DFT results

formula & functional & remark & activation energy relative to the separately adsorbed reactants [eV] \\
\hline
CH$_2$C(C)CH$_2$* + O* -> CH$_2$C(C)CH* + OH* on Ru (10$\bar{1}$1) & optB88-vdW//rev-vdW-DF2 & the same calculation in rev-vdW-DF2 missed its lab check & 1.69 \\
the reaction Mo(CH2CHCH2)* + O* → Mo* + CH2CH(CH2)O* on Mo(111) & rev-vdW-DF2 & this method missed its lab check; the saddle has no imaginary mode on a rigid slab; the saddle is only one stage's, and another may be higher; DFT didn't follow the whole path & 2.12 \\